With GGA-PBE, we obtain for SmLuO3 (Cmcm) (remark: 4f moments left out) a net moment of 0.0 μB/atom. Calculations on Tl2CoPdCl6 (Fm-3m) with r²SCAN+U yield an energy of formation of -1.0 eV/atom. Calculations on CrLiS2 (I41/amd) with r²SCAN+rVV10 yield a density of 3.32 g/cm³, an energy above competing phases of 126 meV/atom and a cohesive energy of 4.06 eV/atom. In the lab, CrLiS2 (ordered NiAs type, P-3m1) shows a density of 3.26 g/cm³ (X-ray density, X-ray diffraction). With Boltzmann equation in PET-MAD, on a structure that the potential relaxed and DFT didn't, we obtain for rock-salt RbI (Fm-3m) (temperature: 200) a share of the lattice thermal conductivity that is tunnelling between modes at 200 K by the Boltzmann equation in a learned potential of 1 %, a share of the heat-carrying phonons' scattering that is by four-phonon collisions at 200 K by the Boltzmann equation in a learned potential of 25 % and a free path beyond which half of the heat is carried at 200 K by the Boltzmann equation in a learned potential of 19.2 nm.